Computed values

Q: What does r2SCAN give for the (110) face of Zn3Ni4Mn2 [C2/m, monoclinic] (9.9 Å film)?
A: The total magnetic moment per atom is 1.01 μB per atom.